DFT results

* SrZnO2 in R-3m: r2SCAN meta-GGA formation energy from the elements -2.20 eV/atom
* orthorhombic BaPbSn<sub>2</sub>O<sub>6</sub> in Pmm2: r2SCAN meta-GGA CBM effective mass 0.25 m_0
* tetragonal SnTiO<sub>3</sub> in I4/m: r2SCAN meta-GGA ρ<sub>calc</sub> 4.954 g/cc, average nearest-neighbor distance 1.897 Å, cell parameter a 12.39 Å, c 3.750 Å, mean bond length between the Sn site and its 5 nearest neighbours 2.408 Å
* orthorhombic Y<sub>4</sub>SiPTeSe in Imma, ordered C2/m structure with 50% unlike-atom pairs: r2SCAN meta-GGA calculated bandgap energy 0.00 eV
* perovskite KZnF3 in Pm-3m: WC (remark: doubtful) hole effective mass (harmonic mean over directions) 1.097 m_0
* Sn5TeSe4 in C2/m, at 3 GPa: TM volume per atom 25.9 Å³/atom
* SnSSe in P63mc: rev-vdW-DF2 lowest ω<sub>opt</sub>(Γ) (< 0 if imaginary) 23.27 cm-1
* trigonal Na<sub>2</sub>IrF<sub>6</sub> in P-31m, 15 GPa: r2SCAN meta-GGA (remark: doubtful: the run may have ended in a false, metastable or unconverged electronic or spin state) cell parameter a 5.249 Å, c 4.099 Å, ρ<sub>calc</sub> 5.979 g/cc, volumetric strain -17.63 %
* hexagonal MnNiGe in P6<sub>3</sub>/mmc: PBEsol+DMFT long-time d-shell moment in the paramagnet (maximum over sites) 2.783 μ_B, maximum equal-time d-shell moment 3.132 μ_B
* trigonal TiPt<sub>4</sub>SSe<sub>9</sub> in P3m1: rev-vdW-DF2 volume per atom 20.9 Å³/atom
* cubic CuTi in Pm-3m, with the lattice vectors of CuHf: PET-OMat-S (machine-learned potential) polycrystalline longitudinal sound velocity 4.403 km s⁻¹, transverse sound velocity v<sub>t</sub> of the polycrystalline aggregate 2.257 km s⁻¹, Θ<sub>D</sub> (elastic) 293.3 K; vs experimental value: unstrained Cu0.5Ti0.5 (alloy, amorphous): Debye temperature 326 K (calorimetric, melt-spun ribbon, from low-temperature T^3 term, pulse calorimetry)
* monoclinic Ga<sub>3</sub>Al<sub>2</sub>As<sub>4</sub>Sb in Cm: r2SCAN meta-GGA volume per atom 24.0 Å³/atom
* tetragonal Ta<sub>2</sub>CrZn in P4/mmm: AM05 volume per atom 14.9 Å³/atom
* orthorhombic Nb<sub>3</sub>BC<sub>3</sub> in Imm2: BEEF-vdW mean density of states in a window of roughly ±0.2 eV centred on E<sub>F</sub> 0.364 states/eV per atom
* rhombohedral CdPb<sub>3</sub>S<sub>3</sub>Se in R3m: DFT (PBEsol) calculated bandgap energy 0.45 eV
* tetragonal LiAg<sub>2</sub>SbSe<sub>4</sub> in P-42m: DFT (PBEsol) (remark: doubtful) ⟨ε<sub>∞</sub>⟩ 4.657, zero-frequency electronic refractive index (directional average) 2.158